First-principles data

ordered Sc₂Te₀.₇₅Se₂.₂₅ (C2) by DFT (PBEsol) => cell volume per atom 24.5 Å3/atom
CSi₇ (100) (C2/m), film thickness 11.2 Å by MS-B86bl => computed electronic band gap 0.00 eV
Ca2MgAsSb (Cmc21), (100) surface, 8.8 Å film by HSE06 hybrid DFT => ionization potential (IP) 4.06 eV
V4MnAl (P4/mmm), Zr substituting for V (next to 4 Al, 1 Mn and 9 V), 1 in 16 by HSE06 hybrid DFT => density of states within about 0.4 eV of the Fermi energy 0.650 states/eV per atom
Ba₃Au (112̄0) (R3̄m), film thickness 6.9 Å by MVS => density of states within about 0.2 eV of the Fermi energy 1.371 states/eV per atom
CaInN, (100) slab, about 11 Å thick, orientation given in the ordered crystal's axes, with thallium in place of the outermost indium by HISS => density of states within about 0.2 eV of the Fermi energy 0.117 states/eV per atom
ZnVO₃ (Cmcm), substitutional N impurity at the O site (4-fold site), substitution level 1/18 by PBEsol+SOC => total spin moment per cell 4.998 μB, maximum atom-resolved spin moment 0.979 μB, maximum on-site orbital magnetic moment (absolute value) 0.024 μB
cubic perovskite strontium ferrate(IV) (Pm3̄m) by HSE06 hybrid DFT => maximum atom-resolved spin moment 3.667 μB [experiment: ordered moment 2.7 μB (cubic perovskite, for Fe, 77 K, stoichiometric, helical order)]
RbNaZnS2 (C2/c), (100) surface, 10.1 Å film by DFT-LDA => computed electronic band gap 1.41 eV
Au₆Ag₅In (001) (Immm), film thickness 12.2 Å by HSEsol => E_vac − E_F 4.55 eV
SrZnSi (P6̄m2) by HSE06 hybrid DFT => density of states within about 0.4 eV of the Fermi energy 0.242 states/eV per atom
La₃Au₂Si₄ (010) (C2/m), film thickness 4.2 Å by r2SCAN meta-GGA => density of states within about 0.2 eV of the Fermi energy 0.428 states/eV per atom
CsHgFCl2 (P21/m), (010) surface, 6.7 Å film by HSE06 hybrid DFT (remark: doubtful: it includes the strain energy of another functional's geometry) => γ_surf 0.08 J/m^2
Cs3RbHg4 (P1) by r2SCAN meta-GGA => cell volume per atom 47.3 Å3/atom
ordered W₀.₂₅Mo₀.₇₅STe (Cm) by HSE06 hybrid DFT => computed largest E_g near the Fermi energy 1.018 eV, computed HOMO-LUMO energy gap ΔE_HL 1.018 eV
ordered In₀.₅Ga₀.₅S₀.₅Se₀.₅ (100) (Pmn2₁), film thickness 7.7 Å by DFT (PBEsol) => γ_surf 0.45 J/m^2